Computed values

At the AMSET without the carriers' screening of phonons (r²SCAN's bands fitted to HSE06's, with spin-orbit coupling) level, BaSr2AlO4F [I4/mcm, #140] shows an AMSET-calculated electron mobility μe at 600 K of 6 cm²/(V s), a (S²σ)_max (n-type, T = 600 K, AMSET) of 3.5 μW/(cm K²), an AMSET-predicted Seebeck coefficient α at 600 K for 10¹⁹ cm⁻³ electron doping of -364 uV/K, a zT_max (n-type, 600 K, assumed κ_lat) of 0.18, an AMSET electron mobility along the second-best axis at 600 K of 5 cm²/(V s) and an electron POP scattering rate at 600 K (undoped crystal) of 438.2 per ps.
At the AMSET without the carriers' screening of phonons (r²SCAN's bands fitted to HSE06's, with spin-orbit coupling) level, MgCdSn2P4 [I-4] shows an AMSET-calculated electron mobility μe at 600 K of 406 cm²/(V s), a (S²σ)_max (n-type, T = 600 K, AMSET) of 8.1 μW/(cm K²), an AMSET-predicted Seebeck coefficient α at 600 K for 10¹⁹ cm⁻³ electron doping of -151 uV/K, a zT_max (n-type, 600 K, assumed κ_lat) of 0.38, an AMSET electron mobility along the second-best axis at 600 K of 408 cm²/(V s) and an electron POP scattering rate at 600 K (undoped crystal) of 26.2 per ps.
At the AMSET without the carriers' screening of phonons (r²SCAN's bands fitted to HSE06's, with spin-orbit coupling) level, wurtzite cadmium monosulfide (temperature: 600, bands: hse06, carriers: electrons, doping: 19) shows an AMSET-calculated electron mobility μe at 600 K of 82 cm²/(V s), an AMSET electron mobility along the second-best axis at 600 K of 81 cm²/(V s), a polar optical phonon (POP) fraction of intrinsic electron scattering at 600 K of 94 %, an electron POP scattering rate at 600 K (undoped crystal) of 105.5 per ps, a μn from AMSET at 600 K and 10¹⁹ electrons/cm³ of 63 cm²/(V s) and an AMSET n-type conductivity at 600 K for n = 10¹⁹ cm⁻³ of 101 S/cm.
At the AMSET without the carriers' screening of phonons (r²SCAN's bands fitted to HSE06's, with spin-orbit coupling) level, AgHg2AlTe4 [I-42m, #121] shows an AMSET-calculated electron mobility μe at 600 K of 267 cm²/(V s), a (S²σ)_max (n-type, T = 600 K, AMSET) of 3.6 μW/(cm K²), an AMSET-predicted Seebeck coefficient α at 600 K for 10¹⁹ cm⁻³ electron doping of -107 uV/K, a zT_max (n-type, 600 K, assumed κ_lat) of 0.18, an AMSET electron mobility along the second-best axis at 600 K of 272 cm²/(V s) and an electron POP scattering rate at 600 K (undoped crystal) of 68.2 per ps.